{"compound": "tetragonal Zn3FeLu4", "space_group": "P4/mmm", "method": "DFT-r2SCAN", "lattice parameter a [angstrom]": 3.370, "unit-cell edge length c [angstrom]": 13.89, "volumetric mass density [g/cc]": 10.02, "mean NN distance [angstrom]": 2.927}
{"compound": "tetragonal Na2GeMoN4", "space_group": "I-4", "method": "DFT-PBEsol", "directionally averaged hole effective mass (harmonic mean) [mₑ]": 1.896, "G_Hill [GPa]": 39.87, "VRH Young's modulus [GPa]": 101.9, "elastic stiffness coefficient c11 [GPa]": 137.1, "elastic stiffness coefficient c12 [GPa]": 35.69}